NbLuBa2O6 in C2/m, No. 12, gap: HSE06, wavelength: 589, thickness: 500 by r2SCAN with independent particles and HSE06's gap, at 589 nm → refractive index at 589 nm, if that lies below the direct gap 2.12, birefringence at 589 nm, if that lies below the direct gap 0.001
Cs2NaInH6 in R-3m, gap: G0W0, wavelength: 589, thickness: 500 by r2SCAN with independent particles and G0W0's gap, at 589 nm → refractive index at 589 nm, if that lies below the direct gap 1.82, birefringence at 589 nm, if that lies below the direct gap 0.003
triclinic CaGe2O5, gap: G0W0, wavelength: 589, thickness: 500 by r2SCAN with independent particles and G0W0's gap, at 589 nm → refractive index at 589 nm, if that lies below the direct gap 1.80, birefringence at 589 nm, if that lies below the direct gap 0.042
BiLi3F6 in P-1, No. 2, gap: HSE06, wavelength: 589, thickness: 500 by r2SCAN with independent particles and HSE06's gap, at 589 nm → refractive index at 589 nm, if that lies below the direct gap 1.64, birefringence at 589 nm, if that lies below the direct gap 0.027